Simulation summary

| Formula | System | Functional | ECN of Gd | Average length of bonds to Gd [Å] | ECN of Hf | Average length of bonds to Hf [Å] | ECN of O | Average length of bonds to O [Å] |
|---|---|---|---|---|---|---|---|---|
| gadolinium-doped HfO2 in the polar Pca2_1 phase, Gd on 12.5% of cation sites with compensating V_O on 3.12% of O sites | epitaxially strained to the (111) plane of the polar phase at +2% biaxial strain, in its own lowest-energy orientation, single Hf28Gd4O62 SQS | r²SCAN+rVV10 | 6.7 | 2.329 | 6.4 | 2.131 | 3.3 | 2.147 |